reaction between HF and the F2Si group in an H-passivated Si2O2 ring cluster
functional: CCSD(T) at the basis limit
energy barrier: 0.511 eV
reaction energy: -1.732 eV

sample 14 of the contact of amorphous Ti0.50Si0.50 on silicon with Si replaced by B at plane 2, site 1 (4 Si neighbours)
functional: PET-MAD (a learned potential, unrelaxed)
bulk-to-site segregation energy: -0.128 eV

Σ3(112) grain boundary in W with F at interstitial site 1 and substitutional S at the loose site, in a 2-fold supercell
functional: LDA (CP2K, on a learned potential's structure)
grain boundary specific resistivity: 1.645 fΩ m²

O_ads on Mo(110) covered with one monolayer of Tc (strain = +6%)
functional: PET-MAD (a learned potential)
O adatom adsorption energy (1/4 ML): -4.47 eV
differential O adsorption energy from 1/4 to 1/2 ML: -4.04 eV
oxygen adsorption energy for the coverage step from 1/2 to 1 ML: -3.72 eV
out-of-plane O vibration frequency at 1/4 monolayer: 332 cm^-1

(11-23) grain boundary in Ru with interstitial S at site 2 and substitutional S at the tight site
functional: DFT (r2SCAN)
ΔE_seg per defect: -1.73 eV
grain boundary energy: -0.137 J/m^2
excess free volume: 1.11 angstrom
grain boundary specific resistivity: 0.9379 fΩ m²

second configuration of the (21-30) grain boundary in ruthenium
functional: LDA (VASP, on a learned potential's structure)
grain boundary energy: 2.14 J/m^2

B hopping along Si²⁺-O-Si⁴⁺ at a thick rough Si(001)/SiO2 interface, model C (across 11: Si-O-Si 135°) with charge +1
functional: PET-MAD (a learned potential)
reaction energy of the hop: -1.04 eV
activation energy for migration: 0.918 eV

germanium diffusing via Si⁰–Si³⁺–O at the SiO2/Si(001) interface strained by +6.0% (model A, entry 2: d(Si–Si) = 2.33 Å, ∠Si–O–Si = 124°)
functional: hybrid DFT (HSE06)
reaction energy of the hop: 2.00 eV
activation energy for migration: 2.27 eV

substitutional arsenic impurity at the a-Ti0.62(Si,Ge)0.38-on-Si0.5Ge0.5 contact (sample 3, atomic plane 2, Si site 1, first shell of 1 Ge and 3 Si)
functional: a tunnelling model on r2SCAN (VASP, relaxed)
log10 of the specific contact resistance in Ω cm²: -9.17

Mo Σ5(310) GB + S_i (site 1) + S_i (site 3)
functional: PET-MAD (a learned potential)
ΔE_seg per defect: -2.13 eV
excess free volume: 1.78 angstrom

O adsorbed on monolayer Pt on Ir(111) after exposure to 1000 L of O2 at 250 K
functional: r2SCAN (VASP)
adsorption energy of the last O atoms added: -0.727 eV
mean adsorption energy of oxygen: -0.66 eV

aluminum (111) surface with adsorbed O atoms
functional: BEEF-vdW (VASP, free layers: 2, k points: 12, layers: 4)
O adatom adsorption energy (1/4 ML): -4.30 eV
differential O adsorption energy from 1/4 to 1/2 ML: -4.62 eV
oxygen adsorption energy for the coverage step from 1/2 to 1 ML: -4.89 eV
work function at 1/4 ML relative to the clean surface: -0.01 eV
out-of-plane O vibration frequency at 1/4 monolayer: 366 cm^-1

O2 on 1/4 ML O/Ir(111)
functional: the mean of r2SCAN and BEEF-vdW
barrier to O2 dissociation: 0.00 eV
O2 dissociative chemisorption energy: -2.33 eV
work function of the surface without the incoming O2: 5.84 eV

Ru (10-14) GB with C_i (site 1) + S_Ru (tight site)
functional: PET-MAD (a learned potential)
ΔE_seg per defect: -1.05 eV
grain boundary energy: 0.329 J/m^2
excess free volume: 0.613 angstrom

Si0.5Ge0.5 contacted by an amorphous Ti0.50(Si,Ge)0.50 film incorporating phosphorus on silicon site 3 (adjacent to 3 Ti, 1 Ge and 2 Si, sample 17)
functional: HSE06 + SOC
bulk-to-site segregation energy: -1.07 eV
Φ_Bn shift: 0.00441 eV

Σ27(115) grain boundary in Cu with S at interstitial site 1 in a 3-fold supercell
functional: PET-MAD (a learned potential, grain ang: 18, relaxed ang: 14)
ΔE_seg per defect: -0.438 eV
grain boundary energy: 0.641 J/m^2
excess free volume: 0.529 angstrom

(110) twist grain boundary (Σ = 3) of Mo with O inserted interstitially in cavity 2
functional: DFT (r2SCAN)
ΔE_seg per defect: -1.61 eV
grain boundary energy: -0.521 J/m^2
excess free volume: 0.313 angstrom
grain boundary specific resistivity: 1.157 fΩ m²

(20-23) grain boundary in ruthenium with oxygen occupying interstitial position 3
functional: LDA (CP2K, on a learned potential's structure)
grain boundary specific resistivity: 0.8704 fΩ m²

Mo Σ5(310) GB + O_i (site 3) + C_Mo (loose site)
functional: PET-MAD (a learned potential)
ΔE_seg per defect: -1.82 eV
excess free volume: 0.973 angstrom

sample 21 of the contact of amorphous Ti0.50Si0.50 on silicon with Si replaced by In at plane 2, site 4 (4 Si neighbours)
functional: PET-MAD (a learned potential, unrelaxed)
bulk-to-site segregation energy: -0.433 eV

P dopant occupying Si site 4 in plane 2 of an amorphous Ti0.50Si0.50 contact to Si (3 Ti and 3 Si nearest neighbors, sample 17)
functional: HSE06 + SOC (our DFT code)
bulk-to-site segregation energy: -0.584 eV
Φ_Bn shift: -0.176 eV

Be diffusion via the O-Ge-O path around site 8 in SiO2/Si(110) interface model B at a strain of +2.6% (Ge on a Si⁴⁺ site, Si-O-Si bond angles of 129° and 139°)
functional: PET-MAD (a learned potential)
reaction energy of the hop: -0.250 eV
activation energy for migration: 0.533 eV

O_ads on Pd(111) covered with one monolayer of Tc (strain = +2%)
functional: the mean of r2SCAN and BEEF-vdW
O adatom adsorption energy (1/4 ML): -4.10 eV
differential O adsorption energy from 1/4 to 1/2 ML: -3.56 eV
oxygen adsorption energy for the coverage step from 1/2 to 1 ML: -3.08 eV
work function at 1/4 ML relative to the clean surface: -0.06 eV
out-of-plane O vibration frequency at 1/4 monolayer: 429 cm^-1
ΔE for exchanging the top two layers in the presence of oxygen: 0.71 eV/atom

O* on strained Hf(0001) (ε = -3%)
functional: BEEF-vdW (Quantum ESPRESSO)
O adatom adsorption energy (1/4 ML): -5.74 eV
differential O adsorption energy from 1/4 to 1/2 ML: -5.58 eV
oxygen adsorption energy for the coverage step from 1/2 to 1 ML: -5.01 eV
out-of-plane O vibration frequency at 1/4 monolayer: 442 cm^-1